the gas-phase dissociative ionization e⁻ + SiH(OH)2 → SiH(OH)⁺ + OH + 2 e⁻; ωB97M-V//ωB97X-D3(BJ) (remark: not checked against measurements); thermodynamic threshold energy at 0 K 12.51 eV
reaction FeH(CO)(g) + e⁻ → FeH⁺(g) + CO(g) + 2e⁻; r2SCAN-D4//ωB97X-D3(BJ) (remark: not checked against measurements); thermodynamic threshold energy at 0 K 9.65 eV
electron-induced heterolytic dissociation Mo(CO)₆ → Mo(CO)₅⁻ + CO⁺ in the gas phase; ωB97M-V//ωB97X-D3(BJ) (remark: not checked against measurements); thermodynamic threshold energy at 0 K 14.01 eV
gas-phase dissociative ionization e⁻ + Ru(allyl)I(CO)2 → Ru(allyl)I(CO) + CO⁺ + 2 e⁻; PBE0-D3(BJ)//ωB97X-D3(BJ) (remark: not checked against measurements); thermodynamic threshold energy at 0 K 15.40 eV
electron-impact fragmentation of ZrF(OH)₂ gas into the cation Zr(OH)₂⁺ and the atomic anion F⁻; CCSD(T)//ωB97X-D3(BJ) (remark: not checked against measurements); thermodynamic threshold energy at 0 K 9.82 eV
dissociative electron ionisation of an isolated ZnH(CF₃) molecule giving neutral Zn(CF₃), H⁺ and 2 outgoing electrons; ωB97M-V//ωB97X-D3(BJ) (remark: not checked against measurements); thermodynamic threshold energy at 0 K 16.83 eV
gas-phase dissociative electron attachment e⁻ + B(O)Me → BMe + O⁻; r2SCAN-D4//ωB97X-D3(BJ) (remark: not checked against measurements); thermodynamic threshold energy at 0 K 7.96 eV
gas-phase dissociative ionization e⁻ + Ir(CO)(PMe3) → Ir(CO)⁺ + PMe3 + 2 e⁻; ωB97M-V//ωB97X-D3(BJ) (remark: not checked against measurements); thermodynamic threshold energy at 0 K 10.71 eV
gas-phase dissociative ionization e⁻ + SiCl4(NHMe2) → SiCl3(NHMe2)⁺ + Cl + 2 e⁻; r2SCAN-D4//ωB97X-D3(BJ) (remark: not checked against measurements); thermodynamic threshold energy at 0 K 9.19 eV
F-loss channel forming NbOF⁻ in DEA to gaseous NbOF₂; B2GP-PLYP-D3(BJ)//ωB97X-D3(BJ) (remark: not checked against measurements; a ground state's spin is unsure); thermodynamic threshold energy at 0 K 5.05 eV
the gas-phase dissociative ionization e⁻ + ClCO → CO⁺ + Cl + 2 e⁻; r2SCAN-D4//ωB97X-D3(BJ) (remark: not checked against measurements); thermodynamic threshold energy at 0 K 14.62 eV
NO⁺ + W(CO) + 2e⁻ fragmentation channel of gas-phase W(CO)(NO) under electron impact; PBE0-D3(BJ)//ωB97X-D3(BJ) (remark: not checked against measurements; a ground state's spin is unsure); thermodynamic threshold energy at 0 K 13.05 eV